DFT results

Q: What does PBEsol ΔSCF on r2SCAN+rVV10 geometries give for a surface N atom (bonded to 2 H, and to O of the adsorbate; donating an H bond to N; 0.5 Å above the adsorbate-free surface's top heavy atom) beside reacted atomic O (turned into H2NO (with NH2 from the slab, on Si)) on (10-10) face of beta-Si<sub>3</sub>N<sub>4</sub> bearing 4.5 NH<sub>2</sub> and 4.5 NH species per square nanometre (coverage 0.76 per nm²) (remark: its lab check passed, but had no case like this; other products may be lower; less sure, as electrons probably drifted into a level that the hole pulls down)?
A: The core-level N 1s binding energy (from the vacuum level of the adsorbate-free surface, calibrated to one measured line) is 404.71 eV and the core-level N 1s binding-energy shift (relative to the substrate's own line) is 3.24 eV.